{"formula": "a-SiO2 slab with 4.1 surface OH per nm²", "case": "reaction O-H* + TiCl4 → O-TiCl3* + HCl at a full inhibitor layer of bis(dimethylamino)dimethylsilane (bound by SiMe2(NMe2)2 + H* → SiC4H12N* + C2H7N; 2.1 per nm²), 1.45 nm² cell, gas at 10 Pa", "xc": "transition-state theory on r2SCAN+rVV10", "remark": "not checked against measurements; one patch of a glass that a learned potential made; the slab has a lower form; with estimated vibrations", "log10 of the net rate per site in s⁻¹, ignoring competing reactions (150 °C)": 1.1, "log10 of the net rate per site in s⁻¹, ignoring competing reactions (250 °C)": 0.8, "log10 of the net rate per site in s⁻¹, ignoring competing reactions (350 °C)": 0.6}
{"formula": "gas-phase dissociative ionization e⁻ + MgCl(OMe) → MgCl + OCH3⁺ (rearranged) + 2 e⁻", "xc": "PBE0-D3(BJ)//ωB97X-D3(BJ)", "remark": "not checked against measurements", "thermochemical threshold energy at 0 K [eV]": 11.10}
{"formula": "ferroelectric Pca2_1 Hf0.5Zr0.5O2(001) film sandwiched between W(110) electrodes under short-circuit conditions", "case": "8 cation planes thick, ordered alloy, bcc W strained to fit the film, abrupt single-domain model, polarization counted from cubic fluorite, with 1/2 F added for each outermost cation at its top interface, at the bottom electrode", "xc": "TASK on r2SCAN+rVV10 geometries", "remark": "the same calculation in r2SCAN+rVV10 missed its lab check; includes any change in the interface's bonding", "change in the electron barrier on polarization switching (pointing away from the electrode minus toward it) [eV]": -0.22}
{"formula": "gas-phase reaction Fe(CO)4(SMe2) → Fe(CO)3(SMe2) + CO", "xc": "PBE0-D3(BJ)", "Fe-C distance to the leaving ligand in the reactant [Å]": 1.780, "total Wiberg-Mayer bond order to the leaving ligand": 0.80, "relaxed force constant of the bond that breaks [N/m]": 292, "Bader charge on the leaving ligand in the reactant [e]": -0.24, "electronic dissociation energy to unrelaxed fragments [kJ/mol]": 231}
{"formula": "formation of Ru(SiH2Cl)Cl(CO)3 from Ru(CO)3 and SiH2Cl2 by gas-phase oxidative addition", "xc": "ωB97X-D3(BJ)", "reaction entropy at 298 K and 1 bar [J/(mol K)]": -170.6, "zero-point contribution to the reaction enthalpy [kJ/mol]": 4.8}
{"formula": "surface reaction RhCl3* + B* ⟶ RhCl2* + BCl* on the Rh(111) slab", "xc": "harmonic transition-state theory on r2SCAN+rVV10//rev-vdW-DF2", "remark": "the same calculation in rev-vdW-DF2 missed its lab check on barriers; the slab's lower magnetic state isn't used", "log10 of the forward rate constant in s⁻¹ (200 °C, per site at unit coverages)": 7.3, "log10 of the forward rate constant in s⁻¹ (300 °C, per site at unit coverages)": 8.2, "log10 of the forward rate constant in s⁻¹ (400 °C, per site at unit coverages)": 8.8, "log10 of the backward rate constant in s⁻¹ (300 °C, per site at unit coverages)": 4.3}
{"formula": "β-Si3N4(0001) with 6.0 NH2 and 6.0 NH per nm²", "case": "reaction N-H* + N-SiCl3* → (N)2SiCl2* + HCl (later ligand exchange; following N-H* + SiCl4 → N-SiCl3* + HCl; the grafted Si is bonded to one NH of the surface), 1.50 nm² cell", "xc": "ωB97M-V//r2SCAN+rVV10 with a CCSD(T) cluster correction", "remark": "not checked against measurements", "reaction energy (to the separated products) [eV]": 1.09, "reaction energy (to the adsorbed products, before desorption) [eV]": 0.38, "desorption energy of the gaseous product [eV]": 0.71}
{"formula": "gaseous MoCpH2", "case": "name: (cyclopentadienyl)dihydridomolybdenum", "xc": "ωB97M-V//ωB97X-D3(BJ)", "Mo 4d share of the orbital emptied by vertical ionization [%]": 77, "H 1s share of the orbital emptied by vertical ionization [%]": 10, "C 2p share of the orbital emptied by vertical ionization [%]": 7, "root-mean-square radius of the orbital emptied by vertical ionization [Å]": 1.4}
{"formula": "oxidation of the Si-Si bond in the silicon cluster model Si(SiH3)F2-SiH3 by aqueous H2O2/NH3", "case": "3 further explicit waters, etchant at 1 mol/L, its parts already together, multistep oxidation", "xc": "LC-ωPBE-D3(BJ)/SMD//B3LYP-D4", "remark": "this method missed its lab check", "Gibbs energy barrier at 25 °C (largest rise from the reactants or any minimum reached first) [kJ/mol]": 50.0, "log10 of the Eyring rate per bond in s⁻¹ (25 °C, 1 mol/L of preassociated etchant)": 4.0}
{"formula": "C at the coincidence interface of Cu(111) with Si-terminated 3C-SiC(111)", "case": "most stable interstitial site, one solute atom per 0.72 nm², matched at 13:9 surface cells, rotated by 13.9°, SiC strained by -1.4% and -1.4%", "xc": "r²SCAN", "remark": "not checked against measurements; an idealized interface, with no sites tried inside the SiC", "segregation energy from an interstitial site in bulk Cu (negative if bound) [eV]": -0.34}
{"formula": "gas-phase reaction AlI3 + HF → AlFI2 + HI", "xc": "PBE0-D3(BJ)", "reaction enthalpy at 298 K [kJ/mol]": -19.8, "reaction entropy at 298 K and 1 bar [J/(mol K)]": 15}
{"formula": "2H-WS2", "sg": "P63/mmc", "case": "Se on S's site, with the pure elements as reservoirs", "xc": "r2SCAN+rVV10 with HSE06 band edges", "remark": "not checked against measurements", "formation energy with Fermi level in mid gap [eV]": 0.47, "most stable charge with Fermi level in mid gap [e]": 0.00}